crystal	symmetry	system	method	result
LuGa3	Pm-3m	-	DFT-LDA	frequency of the lowest Γ-point optical mode (negative values denote imaginary frequencies) 108.4 1/cm
Sr2HfSnO6	Fm-3m	in the Sr2HfGeO6 lattice	DFT (PBEsol)	frequency of the lowest Γ-point optical mode (negative values denote imaginary frequencies) -213.0 1/cm; mean high-frequency relative permittivity 4.201; direction-averaged n(0) 2.050; birefringence n∥ − n⊥ relative to the optic axis 0.000
hcp magnesium	P63/mmc	external pressure of 8 GPa	SCAN	frequency of the lowest Γ-point optical mode (negative values denote imaginary frequencies) 159.1 1/cm
NaInBr4	R-3m	-	PET-MAD-S 1.6 (machine-learned potential)	frequency of the lowest Γ-point optical mode (negative values denote imaginary frequencies) -92.13 1/cm
HfZrNbN3	I4mm	-	PET-MAD-S 1.6 (machine-learned potential)	frequency of the lowest Γ-point optical mode (negative values denote imaginary frequencies) 94.86 1/cm
Zn6Te5S	P31m	-	MACE-MPA-0 (machine-learned potential)	frequency of the lowest Γ-point optical mode (negative values denote imaginary frequencies) 44.63 1/cm
Cd5Se2Te3	I-4m2	-	r2SCAN meta-GGA	frequency of the lowest Γ-point optical mode (negative values denote imaginary frequencies) 29.05 1/cm
ordered AlP0.5As0.5	R3m	-1.2% (0001) biaxial strain	PET-MAD-S 1.6 (machine-learned potential)	frequency of the lowest Γ-point optical mode (negative values denote imaginary frequencies) 89.52 1/cm
delafossite CuInO2	R-3m	+1% biaxial strain in the (10-10) plane, other dimensions held	DFT (PBEsol)	frequency of the lowest Γ-point optical mode (negative values denote imaginary frequencies) 124.7 1/cm
K3Au3Bi2	P-6m2	-	PET-OMat-S (machine-learned potential)	frequency of the lowest Γ-point optical mode (negative values denote imaginary frequencies) -72.43 1/cm
LuYZrTa	Pmm2	-	SevenNet-l3i5 (machine-learned potential)	frequency of the lowest Γ-point optical mode (negative values denote imaginary frequencies) 52.12 1/cm
GaBAs2	R3m	on the lattice of GaBP2	DFT (PBE)	frequency of the lowest Γ-point optical mode (negative values denote imaginary frequencies) 63.58 1/cm